Calculated properties

| Crystal | Case | Method | Remark | log10 of the zero-point-energy-corrected forward reaction frequency in Hz (s⁻¹) at 125 °C | log10 of the zero-point-energy-corrected forward reaction frequency in Hz (s⁻¹) at 400 °C | log10 of the ZPE-corrected reverse rate constant in s⁻¹ at 125 °C | log10 of the ZPE-corrected reverse rate constant in s⁻¹ at 400 °C |
|---|---|---|---|---|---|---|---|
| near-interface Si dangling bond backed by three Si, HfSiO4 on Si(001) | 0.6 Å into the Si from interface 1, the upper (001) face of Si against HfSiO4, total charge 0, reaction: Si-H + HF → Si-F + H2 | r²SCAN + transition-state theory with a kT/h prefactor | one path at one site in one model; not checked against measurements | -2.2 | 4.2 | -7.4 | 1.1 |
| near-interface Ga dangling bond with three N back-bonds at Al2SiO5/GaN(0001) | 0.9 Å into the GaN from interface 1, the Ga face, (0001), of GaN against Al2SiO5, total charge 0, reaction: Ga-H + H′2 → Ga-H′ + HH′ | HISS + transition-state theory with a kT/h prefactor | one path at one site in one model; not checked against measurements | 0.2 | 5.6 | 3.6 | 7.6 |